Calculations on a single Ru adatom on Cu(111) with Zn in a quarter of its top layer with transition-state theory on PBEsol with r2SCAN+rVV10's prefactor (remark: not checked against measurements; the added element's arrangement is assumed) yield a surface-diffusion hop rate per path, lowest-barrier direction, 25 °C of 1.2e+09 s⁻¹, a surface-diffusion hop rate per path, lowest-barrier direction, 100 °C of 5.4e+09 s⁻¹, a surface-diffusion hop rate per path, lowest-barrier direction, 250 °C of 2.9e+10 s⁻¹ and a surface-diffusion hop rate per path, lowest-barrier direction, 400 °C of 7.3e+10 s⁻¹.

Calculations on an O atom (bonded to 4 In; to 3 In without the defect; 3.71 Å from the defect) at interstitial H (charge -1; as a hydroxyl; nearest metals In at 2.6 Å, In at 2.7 Å, In at 3.0 Å, In at 3.2 Å and In at 3.2 Å) in In2O3 with an amorphous structure with LAK on r2SCAN geometries (remark: such values missed their lab check; a learned potential made the glass; it may ionize in a larger cell; metals trap two of the electrons, and in HSE06 such forms are almost never as stable as charge +1; includes a lasting rearrangement of the glass) yield a ¹⁷O NMR quadrupolar coupling parameter C_Q of 2.54 MHz.

With GGA-PBEsol, we obtain for ZnO in the wurtzite structure with 2.08% of its O atoms removed without charge compensation (stress-free, Zn48O47 cell, lowest unconstrained path found for polarization reversal in 48 formula units) (remark: not checked against measurements) an energy barrier for polarization reversal of 57.0 meV per formula unit.

Calculations on Mo(C6H6)2 on O-precovered Mo(110) (half monolayer, threefold hollows, 2×1 periodicity) (coverage 0.89 per nm², intact) with r2SCAN+rVV10 (remark: at best metastable, as a reacted form is lower in r2SCAN+rVV10) yield a Q_Bader(adsorbate), net of 0.47 e, a Φ(with adsorbate) − Φ(without adsorbate) of -2.17 eV and an adsorbate magnetic moment, Hirshfeld spin analysis, magnitude of 0.51 μ_B.

Calculations on the reaction MoOBr(g) → MoBr(g) + O(g) with CCSD(T)//ωB97X-D3(BJ) (remark: not checked against measurements; some of this molecule's thresholds have a large triples correction) yield a bond dissociation energy at 0 K of 6.30 eV.

Calculations on an O atom (bonded to 1 Ga and 2 Zn; 2.95 Å from the defect) at interstitial H (charge -1; as H on metal; nearest metals Zn at 1.6 Å, Zn at 1.8 Å, Zn at 1.9 Å, Zn at 3.3 Å and Zn at 3.4 Å) in amorphous ternary oxide containing gallium and zinc in a mole ratio of 1 to 5 with LAK on r2SCAN geometries (remark: such values missed their lab check; a learned potential made the glass; usually not the lowest form at this charge) yield a ¹⁷O NMR quadrupolar coupling parameter C_Q of 4.66 MHz.

Calculations on the reaction B-N + HF → B-F + H-N of one molecule with one B-N bond in amorphous sp² network of BN (at one 1.46 Å bond picked for a low transition state, with the attacked B bonded to 3 N, and the leaving N to 3 B at angles of 95° and 139° to the bond, with the molecule beside it, before it reacts) with r2SCAN+rVV10 (remark: the glass is a bond-switching model) yield a d(B–N) between the attacked and leaving atoms of 1.50 Å, a distance between the attacked B and the F of the molecule of 2.87 Å, a F(molecule)–H(transferred) distance of 1.01 Å and a leaving N–transferred H separation of 1.55 Å.

With ωB97M-V/SMD//B3LYP-D4, we obtain for the second intermediate in the aqueous cleavage of the Ge-H bond of Ge(SiH3)(OH)2-H (a cluster model of SiGe) by F⁻ (3 further explicit waters, etchant at 1 mol/L, associative path; at this point: with the bond broken and a new group on the center) a charge of the central Ge in Knizia's intrinsic atomic orbital scheme of 1.33 e, a leaving-hydrogen IAO charge of -0.54 e and a Wiberg bond index (WBI) for the new Ge-F bond of 0.54.

Calculations on the reaction Si2H5* → SiH(SiH3)* + H* (decomposition of an adsorbed fragment; the group's H moves to a surface Si atom that is three or more bonds from its site, and its Si atom bonds to a surface Si atom that is bonded to its site) at the two atoms of one dimer (Si-Si2H5 and Si-H) on otherwise clean Si0.5Ge0.5(001)-(2×1) strained to the Si lattice constant (−2.0%) (2.36 nm² cell) with rev-vdW-DF2//r2SCAN+rVV10 (remark: r2SCAN+rVV10 missed its lab check on barriers; a lower path may exist; a spin crossing wasn't calculated; a structure isn't fully relaxed; one random arrangement of the alloy) yield a barrier height of 1.10 eV, an energy barrier of the reverse step of 0.53 eV and an overall energy barrier (largest rise from any state to a later one) of 1.10 eV.

Calculations on the adsorbed CHCC species on the N-terminated (10-11) facet of ε-phase TaN with RPBE//rev-vdW-DF2 (remark: the same calculation in rev-vdW-DF2 missed its lab check) yield a ΔE_form (ref. CH4(g) and H2(g)) of 4.24 eV.

Calculations on Cl on Si's site in CoSi (P213) with PBEsol + defect scattering theory (remark: not checked against measurements; only the initial slope, as a whole at.% may add far less; may not be converged with the cell's size) yield a dilute-limit defect resistivity per at.% of 536 μΩ cm per at.%.

With r2SCAN+rVV10, we obtain for a surface Ru atom (bonded to 9 Ru, and to C of the adsorbate; 1.2 Å below the adsorbate-free surface's top heavy atom) beside intact adsorbed HfCp2Me2 on Ru(0001), with a quarter layer of O in hcp hollows (2×2) (coverage 0.99 per nm²) (remark: at best metastable, as a reacted form is lower) a d_min(Ru–Ru) of 2.58 Å, a longest Ru–Ru bond length of 2.71 Å and a Ru–C bond length to the adsorbate of 2.15 Å.